Computed values

PW91 run on Ca1 Cl2 [Fm-3m] finished: lowest Γ-point phonon frequency excluding acoustic modes (imaginary reported as negative) = 143.2 cm⁻¹, average high-frequency dielectric constant = 3.093
PW91 run on beta-Mg2Si, lattice fixed to that of Mg2Ge finished: lowest Γ-point phonon frequency excluding acoustic modes (imaginary reported as negative) = 246.1 cm⁻¹
DFT (PBE) run on zinc blende ZnSe, ε_biax = +3% in the (111) plane finished: lowest Γ-point phonon frequency excluding acoustic modes (imaginary reported as negative) = 175.9 cm⁻¹
SevenNet-0+D3(BJ) (machine-learned potential) run on KLiNb2O6 [R3] finished: lowest Γ-point phonon frequency excluding acoustic modes (imaginary reported as negative) = 73.74 cm⁻¹
MACE-MPA-0+D3(BJ) (machine-learned potential) run on Ag1 As1 H4 O4 [P2/m] finished: lowest Γ-point phonon frequency excluding acoustic modes (imaginary reported as negative) = -271.5 cm⁻¹
DFT (PBE) run on hexagonal diamond (C), ε_biax = -2% in the (0001) plane finished: lowest Γ-point phonon frequency excluding acoustic modes (imaginary reported as negative) = 533.6 cm⁻¹
PET-OMat-S+D3(BJ) (machine-learned potential) run on CuPt-ordered GaAlAs2 [R3m] finished: lowest Γ-point phonon frequency excluding acoustic modes (imaginary reported as negative) = 60.30 cm⁻¹
PET-OMAD-S (machine-learned potential) run on Au1 Li1 Se1 [P4/mmm] finished: lowest Γ-point phonon frequency excluding acoustic modes (imaginary reported as negative) = -128.0 cm⁻¹
DFT (PBEsol) run on 1T-RhTe2 [P-3m1], +2.4% biaxial strain in the (0001) plane finished: lowest Γ-point phonon frequency excluding acoustic modes (imaginary reported as negative) = 108.9 cm⁻¹
PET-OMat-S (machine-learned potential) run on Heusler CrFe2Al finished: lowest Γ-point phonon frequency excluding acoustic modes (imaginary reported as negative) = 211.7 cm⁻¹
MACE-MPA-0 (machine-learned potential) run on Zn6TeSe5 [R32] finished: lowest Γ-point phonon frequency excluding acoustic modes (imaginary reported as negative) = -26.84 cm⁻¹
non-SCC DFTB (tight binding) run on beta-tridymite SiO2 [P63/mmc], +1.6% uniaxial strain along [0001], other dimensions held finished: lowest Γ-point phonon frequency excluding acoustic modes (imaginary reported as negative) = -82.32 cm⁻¹
PET-OMat-S (machine-learned potential) run on hcp Hf finished: lowest Γ-point phonon frequency excluding acoustic modes (imaginary reported as negative) = 73.17 cm⁻¹
PET-OMat-S+D3(BJ) (machine-learned potential) run on C2 Si1 Ti1 [P3m1] finished: lowest Γ-point phonon frequency excluding acoustic modes (imaginary reported as negative) = 93.30 cm⁻¹
PET-OMAD-S (machine-learned potential) run on PbSnO3 [P4mm] finished: lowest Γ-point phonon frequency excluding acoustic modes (imaginary reported as negative) = -63.55 cm⁻¹
MEAM (force field) run on Co1 Fe5 Mn2 [Amm2] finished: lowest Γ-point phonon frequency excluding acoustic modes (imaginary reported as negative) = 87.76 cm⁻¹
DFT (PBEsol) run on Cl1 Tl1 [Cmcm], ε_biax = -0.5% in the (100) plane finished: lowest Γ-point phonon frequency excluding acoustic modes (imaginary reported as negative) = 21.43 cm⁻¹, average high-frequency dielectric constant = 5.376, mean long-wavelength refractive index = 2.319; vs experiment: unstrained Cl1 Tl1 (Pm-3m): electronic permittivity 5.1 (table mostly at 300 K), refractive index 2.136 (high-frequency electronic limit, n infinity)
DFT (PBE) run on Ba2 O9 Sr1 Ti3 [P3m1] finished: lowest Γ-point phonon frequency excluding acoustic modes (imaginary reported as negative) = 92.15 cm⁻¹, average high-frequency dielectric constant = 5.654, mean long-wavelength refractive index = 2.378, birefringence Δn (n_e − n_o) = -0.123
SevenNet-0 (machine-learned potential) run on Fe1 Ge1 La1 [P-62m] finished: lowest Γ-point phonon frequency excluding acoustic modes (imaginary reported as negative) = 53.66 cm⁻¹
PET-OMat-S+D3(BJ) (machine-learned potential) run on Ga1 In1 S2 [R3m] finished: lowest Γ-point phonon frequency excluding acoustic modes (imaginary reported as negative) = 43.95 cm⁻¹
DFT (PBE) run on Ge1 Si1 [Imm2], ε_biax = +1% in the (001) plane finished: lowest Γ-point phonon frequency excluding acoustic modes (imaginary reported as negative) = 61.70 cm⁻¹
DFT (PBEsol) run on hexagonal LaBr3 [P63/m], +1.2% biaxial strain in the (0001) plane finished: lowest Γ-point phonon frequency excluding acoustic modes (imaginary reported as negative) = 71.42 cm⁻¹, average high-frequency dielectric constant = 4.587, mean long-wavelength refractive index = 2.142, birefringence Δn (n_e − n_o) = 0.107; vs experiment: LaBr3 (P63/m): refractive index 2.05 (Ce-doped)
GFN1-xTB (tight binding) run on GaAl5P5N [Cm] finished: lowest Γ-point phonon frequency excluding acoustic modes (imaginary reported as negative) = 81.60 cm⁻¹
PBE+D3(BJ) run on InSbSe2Te [R3m] finished: lowest Γ-point phonon frequency excluding acoustic modes (imaginary reported as negative) = 44.54 cm⁻¹